Simulation summary

DD-r²SCAN gives an oxygen-on-carbon substitution complexed with a boron-on-carbon substitution in 3C-SiC [F-43m, #216] (ground-state configuration in each charge state) (remark: not checked against measurements) a lowest principal value of the elastic dipole tensor for q = +1, E_F = E_VBM (positive = expansive) of 2.9 eV, a middle principal elastic dipole moment at charge +1, Fermi level at VBM (sign convention: positive expands the crystal) of 3.8 eV and a most positive principal value of the elastic dipole tensor for charge state +1, Fermi level pinned at the VBM (positive for an expansive defect) of 9.5 eV. DFT (r2SCAN) predicts that a titanium interstitial defect in monoclinic HfO2 (ground-state configuration in each charge state) (remark: the spin is unsure; not checked against measurements) has a lowest principal value of the elastic dipole tensor for q = +2, E_F = E_VBM (positive = expansive) of -1.3 eV, a middle principal elastic dipole moment at charge +2, Fermi level at VBM (sign convention: positive expands the crystal) of 9.8 eV and a most positive principal value of the elastic dipole tensor for charge state +2, Fermi level pinned at the VBM (positive for an expansive defect) of 21.7 eV. hybrid DFT (HSE06) predicts that a substitutional gallium atom complexed with a substitutional aluminum atom in Si (ground-state configuration in each charge state) (remark: the pair may not be bound) has a lowest principal value of the elastic dipole tensor for q = -2, E_F = E_VBM (positive = expansive) of 5.0 eV, a middle principal elastic dipole moment at charge -2, Fermi level at VBM (sign convention: positive expands the crystal) of 5.3 eV and a most positive principal value of the elastic dipole tensor for charge state -2, Fermi level pinned at the VBM (positive for an expansive defect) of 5.3 eV. hybrid DFT (HSE06) predicts that a lithium-on-aluminum substitution complexed with a carbon-on-nitrogen substitution in AlN (ground-state configuration in each charge state) (remark: not checked against measurements) has a lowest principal value of the elastic dipole tensor for q = -2, E_F = E_VBM (positive = expansive) of -6.2 eV, a middle principal elastic dipole moment at charge -2, Fermi level at VBM (sign convention: positive expands the crystal) of 20.2 eV and a most positive principal value of the elastic dipole tensor for charge state -2, Fermi level pinned at the VBM (positive for an expansive defect) of 20.2 eV. DFT (r2SCAN) predicts that interstitial oxygen complexed with a silicon-on-aluminum substitution in α-Al2O3 (ground-state configuration in each charge state) (remark: not checked against measurements) has a lowest principal value of the elastic dipole tensor for q = -3, E_F = E_VBM (positive = expansive) of 4.8 eV, a middle principal elastic dipole moment at charge -3, Fermi level at VBM (sign convention: positive expands the crystal) of 47.1 eV and a most positive principal value of the elastic dipole tensor for charge state -3, Fermi level pinned at the VBM (positive for an expansive defect) of 52.7 eV.